Simulation summary

r2SCAN+rVV10 gives a surface O atom (bonded to H and Si, and to Hf of the adsorbate; level with the adsorbate-free surface's top heavy atom) beside the adsorbed product of the step O-HfCl3* + H2O → O-HfCl2(OH)* + HCl (earlier: HfCl4 binds at O-H and loses Cl as HCl) on hydroxylated α-cristobalite SiO$_2$(101) (single silanols, 4.9 OH/nm²) (coverage 0.61 per nm²) (remark: the product may have lower forms) a r(O-H) of 0.97 angstrom, a r(O-Si) of 1.67 angstrom and an O(surface)-Hf(adsorbate) bond distance of 2.32 angstrom.

r2SCAN+rVV10 gives an O atom (bonded to H and S; donating an H bond to O) of intact adsorbed MeSO3H on hydroxylated m-HfO$_2$(-111) slab with 2.3 singly coordinated and 2.3 bridge-bonded OH groups per nm² of surface (coverage 0.76 per nm²) (remark: at best metastable, as a reacted form is lower) a r(O-H) of 0.99 angstrom, a r(O-S) of 1.56 angstrom, a H-to-acceptor separation in the H bond donated to oxygen of 2.08 angstrom and a height along the surface normal, measured from the adsorbate-free slab's topmost heavy atom of 1.5 angstrom.

r2SCAN+rVV10 gives a surface O atom (bonded to H and 2 Al; donating an H bond to O; 2.5 Å below the adsorbate-free surface's top heavy atom) beside intact adsorbed AlMe3 on amorphous Al2O3 with 7.2 OH per nm² (coverage 0.90 per nm²) (remark: one small patch, and a learned potential made the glass; the surface is metastable, as it has a lower form; at best metastable, as a reacted form is lower; a bond of the surface opens) a r(O-H) of 1.01 angstrom, a shortest O–Al bond of 1.79 angstrom, a largest bonded O–Al distance of 1.80 angstrom and a H-to-acceptor separation in the H bond donated to oxygen of 1.63 angstrom.